First-principles data

Task: estimate the rVV10 result for arsenic replacing nitrogen (3-fold site) in mercury(II) cyanamide (space group #14) (on 1 of 16 sublattice sites).
Answer: substitution energy 0.29 eV

Q: What does HSE06 give for nickel replacing copper (next to 4 Au, 4 Cu and 4 Zn) in Au₂Cu₃Zn₃ (space group #47) (on 1 of 12 sublattice sites)?
A: The substitution energy is 0.17 eV.

Task: estimate the BEEF-vdW result for zirconium replacing niobium (next to 12 Co, 1 Nb and 3 W) in TaNb₂WCo₈ (space group #156) (on 1 of 6 sublattice sites) (remark: doubtful: it includes the strain energy of another functional's geometry).
Answer: substitution energy -0.21 eV

Task: estimate the PBEsol result for calcium replacing lanthanum (9-fold site) in La₂Pt₂Ge₃ (space group #11) (on 1 of 8 sublattice sites).
Answer: substitution energy 0.90 eV

Q: What does PBEsol give for magnesium replacing zinc (site 2 of 2) in Pd₁₂Zn₃Bi (space group #123) (on 1 of 6 sublattice sites)?
A: The substitution energy is -0.63 eV.

Task: estimate the HSE06 result for nickel replacing copper in Hf₄CuP (space group #124) (on 1 of 4 sublattice sites).
Answer: substitution energy -0.55 eV

Task: estimate the r2SCAN result for aluminum replacing magnesium (next to 3 Ir and 5 Rh) in Mg₄IrRh₃ (space group #166) (on 1 of 16 sublattice sites).
Answer: substitution energy -1.81 eV

Q: What does r2SCAN give for mercury replacing gallium (next to 3 N and 1 P) in Ga₃Al₅N₄P₄ (space group #6) (on 1 of 6 sublattice sites)?
A: The substitution energy is 1.80 eV.

Task: estimate the MS1 result for gallium replacing zinc in antiperovskite Fe₃ZnC (on 1 of 8 sublattice sites) (remark: doubtful: it includes the strain energy of another functional's geometry).
Answer: substitution energy -0.51 eV

Task: estimate the PBEsol result for cobalt replacing silicon (site 2 of 2) in palladium silicide (space group #157) (on 1 of 9 sublattice sites).
Answer: substitution energy 2.87 eV

Q: What does MACE-MPA-0 (machine-learned potential) give for carbon replacing nitrogen in Zr₅Al₃N (space group #193) (on 1 of 4 sublattice sites)?
A: The substitution energy is 1.76 eV.

Task: estimate the PBEsol result for gallium replacing tin (next to 12 Nb) in Ta₂Nb₁₀Sn₃As (space group #47) (on 1 of 6 sublattice sites).
Answer: substitution energy 0.18 eV